TiSi(110) slab (space group Fm-3m), film 5.4 angstroms in thickness / PBE / γ_surf 1.9 J/m2
Ru2CoCuAl2 (space group P2/m) / LDA / calculated bandgap 0.0 eV